DFT results

Compound, Space group, System, Functional, Remark, Maximum zone-center phonon frequency (no LO-TO splitting) [cm^-1]
Gd4PtHg2Ga, "Pmmm, No. 47", uniaxial [010] strain of -2.25%, DFT-PBEsol, without LO-TO splitting, 151
RuCrSb2, Pmc21, -, SevenNet-0 (machine-learned potential), without LO-TO splitting, 192